Calculated properties

formula  space group  case  functional  remark  result
SiHF adsorbed on Si-terminated Mo3Si(110)  -  -  rev-vdW-DF2  some starts fell apart, so it may be short-lived  shortest adsorbate-to-substrate Si–Mo bond distance 2.42 Å; minimum Si(ads)-Si(surf) bond distance 2.44 Å; shortest adsorbate-to-substrate H–Mo bond distance 1.82 Å; r(F–Si) within the adsorbate 1.61 Å; r(Si–H) within the adsorbate 1.71 Å
Si<sub>27</sub>C<sub>18</sub>O<sub>45</sub>H<sub>54</sub> model of organosilicate glass (SiCOH) with a methyl-to-silicon ratio of 2:3  -  one HCl molecule, at one cell's lowest site, centred 2.67 Å from the nearest atom of the undisturbed glass, closest contact H to O 1.80 Å  rev-vdW-DF2 on r2SCAN+rVV10 geometries  not checked against measurements; the glass is a bond-switching model  solution energy E<sub>sol</sub> (gas-phase reference, negative = bound) -0.36 eV
amorphous SiO2 with 4.1 OH per nm²  -  reaction [CHO2]* + MoCl5 → Cl* + [CHO2]MoCl4 at a full inhibitor layer of HCOOH (bound by HCOOH + OH* → CHO2* + H2O; 4.1 per nm²), 1.45 nm² cell  r2SCAN+rVV10  not checked against measurements; an unconfirmed saddle; one patch of a glass that a learned potential made; the slab has a lower form  transition-state level, with the zero of energy at the separated reactants 0.24 eV; activation energy from the adsorbed state 1.20 eV
indium gallium zinc oxide (InGaZnO<sub>4</sub>)  P2/m  In self-interstitial (In<sub>i</sub>), Ga and Zn ordered in rows, charge +3, on the In site with 6 O at 2.17 to 2.23 Å, atom: O with 2 Ga at 1.90 to 1.91 Å, 1 In at 2.05 Å and 1 Zn at 2.45 Å, 2.0 Å from the defect  r2SCAN ΔSCF  such values missed their lab check  O 1s XPS chemical shift vs. the equivalent site in the defect-free crystal 1.11 eV; O 1s core-level binding energy shift relative to the average over O sites in the perfect crystal 1.37 eV; initial-state term of ΔE<sub>B</sub>(O 1s) (defective minus perfect crystal, same site) 1.13 eV; core-hole screening component of the oxygen 1s XPS chemical shift vs. the same crystallographic site in the defect-free crystal -0.02 eV
bare NiAl(110)  -  surface Al atom (bonded to 8 Ni and 6 Al, and to N of the adsorbate; 2.0 Å below the adsorbate-free surface's top heavy atom) beside adsorbed atomic N, coverage 1.08 per nm²  r2SCAN+rVV10  a bond of the surface opens  smallest bond length d(Al–Ni) 2.46 Å; distance from Al to its farthest bonded Ni neighbor 2.63 Å; lower end of the Al–Al bond-length range 2.79 Å; max. Al-Al bond distance 2.93 Å; r(Al_surf–N_ads) 2.29 Å
reaction Mo((CH3)3CN)(NH2)* → Mo((CH3)3CNH)(NH)* on Mo/N-terminated β-Mo2N(001)  -  -  optB88-vdW//rev-vdW-DF2  this method puts whole depositions too far uphill; the program warned about an electronic state  ΔE<sub>r</sub> (each adsorbed species calculated separately) 0.44 eV
a-In–Ga–Zn–O with cation ratio In:Ga:Zn = 4:2:3  -  O atom (of a hydroxyl; neighbours Zn at 1.97 Å (which has 4 O), In at 2.15 Å (5 O), Zn at 2.24 Å (4 O); H at 1.005 Å; 1.0 Å from the defect) at interstitial H (charge +1; as a hydroxyl; nearest metals Zn at 2.4 Å, In at 2.5 Å, Zn at 2.6 Å, In at 2.7 Å and Ga at 3.0 Å), 1 eV broadening, energy scale calibrated to ZnO's measured peak  r2SCAN with half a core hole  such values missed their lab check; a learned potential made the glass  oxygen K-edge XAS onset (0.25 Mb cross-section threshold) 533.02 eV; O K-edge XAS centroid (528–548 eV) 540.10 eV; O K-edge XAS peak position (1st of 2 peaks) 536.0 eV; E<sub>peak</sub> (O K-edge XAS, 2nd of 2 peaks) 540.3 eV
Cl/Si(100)-(2×1) (1 ML, one Cl per dimer atom)  -  surface Cl atom (bonded to Si; level with the adsorbate-free surface's top heavy atom; one of 2 alike) beside reacted GaEt3 (split into C4H10ClGa (with Cl from the slab, with no bond to the surface) and C2H5 (on Si)), coverage 0.85 per nm²  r2SCAN ΔSCF on r2SCAN+rVV10 geometries  its lab check passed, but had no case like this; other products may be lower  E<sub>B</sub>(Cl 2p3/2) (adsorbate-free surface E<sub>vac</sub> = 0, calibrated to one experimental line) 204.54 eV
alpha-Al<sub>2</sub>O<sub>3</sub>  R-3c  H interstitial (H<sub>i</sub>), net spin 0 μB at charge +1 and 1 μB at charge 0  DD-r2SCAN  one charge is never the lowest (negative U)  offset ΔQ of the potential energy curve minima for charge states +1 and 0 2.19 amu^½ Å; largest single-atom relaxation between charge states +1 and 0 1.00 Å
4H-SiC  P63mc  Zr on Si's site, 4H polytype, charge 0, on the Si site with 4 C at 1.88 to 1.89 Å, atom: Si with 4 C at 1.88 to 1.93 Å, 4.9 Å from the defect  r2SCAN  -  QTAIM atomic charge of Si in the ground state 2.72 e; change in Si Bader charge relative to the perfect crystal -0.02 e
homogeneous gas reaction CoCl<sub>2</sub> + H → CoCl + HCl (abstraction by H)  -  -  transition-state theory with Eckart tunneling on PBE0-D3(BJ)//ωB97X-D3(BJ)  not checked against measurements; in ωB97M-V at 300 °C it's limited by collisions, so only an upper bound; overstated, as the saddle lies below the reactants  log10 of the high-pressure-limit rate constant (cm³ molecule⁻¹ s⁻¹) at 100 °C -8.7; log10 of the high-pressure-limit rate constant (cm³ molecule⁻¹ s⁻¹) at 200 °C -8.6; log10 of the high-pressure-limit rate constant (cm³ molecule⁻¹ s⁻¹) at 300 °C -8.6; log10 of the high-pressure-limit rate constant (cm³ molecule⁻¹ s⁻¹) at 400 °C -8.5
the gas-phase reaction Hf(iPr)(OMe)3 → HfH(OMe)3 + propene  -  -  PBE0-D3(BJ)  not checked against measurements  ΔH‡ (298 K), one step 144.4 kJ mol⁻¹; ΔS‡ (298 K, 1 bar), one step -16 J/(mol K)